When the reaction HfCp(NMe2)3 → C11H22HfN3* + H* (by C-H scission; HfCp(NMe2)3 = (cyclopentadienyl)tris(dimethylamido)hafnium) at a full inhibitor layer of butyl(dimethylamino)dimethylsilane (bound by SiMe2(nBu)(NMe2) → SiC8H20N* + ½ H2; 1.9 per nm²), less one molecule per cell, on bare Ru(0001) slab (surface cell area 1.57 nm²) is calculated with r²SCAN+rVV10 (remark: an unconfirmed saddle; the inhibitors move aside, over an unknown barrier), the Bader charge of the reacting C atom at the transition state is -0.31 e and the Bader charge of the reacting H atom at the transition state is -0.01 e.